| crystal | theory | remark | reaction energy (each species adsorbed separately) [eV] |
|---|---|---|---|
| the reaction Al(CH3CH(CH2)CH3)2(CH3O)* → Al(CH3CH(CH2)CH3)(CH3O)* + CH3CH(CH2)CH3* on Al-terminated D023-ZrAl3(110) | r2SCAN+rVV10//rev-vdW-DF2 | this method puts whole depositions too far uphill | -0.09 |
| loss of one H atom from adsorbed HfH(NH$_2$) to the Hf/N-terminated HfN(100) surface, leaving Hf(NH$_2$)* and H* | r2SCAN+rVV10//rev-vdW-DF2 | this method puts whole depositions too far uphill | 0.86 |